Simulation summary

GFN1-xTB (tight binding) predicts that tetragonal ordered Ta₀.₁Nb₀.₉ [P4/mmm] has a lowest zone-center optical phonon frequency (negative if imaginary) of 41.73 cm⁻¹. PET-OMAD-S (machine-learned potential) gives trigonal strontium magnesium telluride (Sr₂MgTe₃) [P3̄m1] (remark: without LO-TO splitting) a maximum zone-center phonon frequency (no LO-TO splitting) of 223 cm⁻¹.